{"formula": "NaBC", "sg": "No. 194", "case": "Ge(B) defect, sublattice concentration 1/18", "xc": "r2SCAN", "length of lattice vector a [Å]": 2.839, "unit-cell edge length c [Å]": 8.394, "mean distance between the dopant and its 3 nearest neighbours [Å]": 1.852, "ΔV_atom/V_atom [%]": 3.321}